We ran r2SCAN+rVV10//rev-vdW-DF2 on H loss from cyclic CCHCHCHCH* to cyclic CCCHCHCH* and adsorbed H on Al-terminated Al3Ta(110) (remark: the same calculation in rev-vdW-DF2 missed its lab check) and found that its reaction barrier measured from the adsorbed reactant is 1.24 eV.
When the dissociation step *HCOOH → *HCO + *OH on the (111) facet of Cu is calculated with rev-vdW-DF2 (remark: this method missed its lab check), the reaction barrier measured from the adsorbed reactant is 1.29 eV and the transition-state energy relative to the gas-phase reactant is 0.86 eV.
We ran rev-vdW-DF2 on CH3C* dissociation into CH3* and C* on Ru(10-11) (remark: this method missed its lab check) and found that its reaction barrier measured from the adsorbed reactant is 1.30 eV.
When the dissociation step *AlH(CH3)Cl → *AlHCl + *CH3 on the (110) facet of RhAl terminated by both Al and Rh is calculated with optB88-vdW//rev-vdW-DF2 (remark: the same calculation in rev-vdW-DF2 missed its lab check), the reaction barrier measured from the adsorbed reactant is 0.69 eV and the transition-state energy relative to the gas-phase reactant is -1.88 eV.
We ran RPBE//rev-vdW-DF2 on MoO(OH)Br2* → MoO2Br2* + H* on the Mo/N-terminated β-Mo2N(001) surface and found that its reaction barrier measured from the adsorbed reactant is 0.94 eV.
When CCCCC(a) → CCC(a) + C2(a) on the Si-terminated (111) surface of TiSi2 with the C54 structure is calculated with rev-vdW-DF2 (remark: this method missed its lab check; the surface itself rearranges; a much lower path may exist), the reaction barrier measured from the adsorbed reactant is 1.38 eV.
When the reaction CF4* → CF3* + F* on Rh(111) is calculated with rev-vdW-DF2 (remark: this method missed its lab check), the reaction barrier measured from the adsorbed reactant is 2.05 eV and the transition-state energy relative to the gas-phase reactant is 1.89 eV.
When surface reaction Ir(CH3C(O)CC(CH3)O)(CO)2* = Ir(CO)2* + CH3C(O)CC(CH3)O* at Ir(111) is calculated with rev-vdW-DF2 (remark: this method missed its lab check), the reaction barrier measured from the adsorbed reactant is 0.43 eV.
We ran rev-vdW-DF2 on the reaction cyclo[CH2CH2CH2CHCH]* → cyclo[CH2CH2CHCHCH]* + H* on Mo/Si-terminated tetragonal MoSi2(110) (remark: this method missed its lab check) and found that its reaction barrier measured from the adsorbed reactant is 0.58 eV and its transition-state energy relative to the gas-phase reactant is -0.61 eV.
When SiHOH* → OH* + SiH* on Si-terminated Mo3Si(110) is calculated with rev-vdW-DF2 (remark: this method missed its lab check), the reaction barrier measured from the adsorbed reactant is 0.48 eV.
When SiH2Cl2(ads) → SiH2Cl(ads) + Cl(ads) on Si-terminated CoSi2(111) is calculated with optB88-vdW//rev-vdW-DF2 (remark: the same calculation in rev-vdW-DF2 missed its lab check), the reaction barrier measured from the adsorbed reactant is 0.88 eV and the transition-state energy relative to the gas-phase reactant is 0.43 eV.
When the loss of one I atom from adsorbed AlClI to the Al/Ir-terminated IrAl(110) surface, leaving AlCl* and I* is calculated with optB88-vdW//rev-vdW-DF2 (remark: the same calculation in rev-vdW-DF2 missed its lab check; DFT didn't follow the whole path), the reaction barrier measured from the adsorbed reactant is 0.18 eV.
When MoO2F* dissociation to MoOF* + O* at the (110) surface of molybdenum is calculated with r2SCAN+rVV10//rev-vdW-DF2 (remark: the same calculation in rev-vdW-DF2 missed its lab check), the reaction barrier measured from the adsorbed reactant is 0.22 eV.
We ran rev-vdW-DF2 on the decomposition SiI3CH2CHCH2* → SiI2CH2CHCH2* + I* over Si-terminated IrSi(011), indexed with b < a < c (remark: this method missed its lab check) and found that its reaction barrier measured from the adsorbed reactant is 0.59 eV and its transition-state energy relative to the gas-phase reactant is -1.01 eV.
We ran RPBE//rev-vdW-DF2 on the reaction CH3C* → CH2C* + H* on Si-terminated NiSi2(111) and found that its reaction barrier measured from the adsorbed reactant is 1.07 eV.
When the loss of one H atom from adsorbed H2O to the Ni/Si-terminated NiSi(111) surface, leaving OH* and H* is calculated with optB88-vdW//rev-vdW-DF2 (remark: the same calculation in rev-vdW-DF2 missed its lab check), the reaction barrier measured from the adsorbed reactant is 0.28 eV and the transition-state energy relative to the gas-phase reactant is -0.28 eV.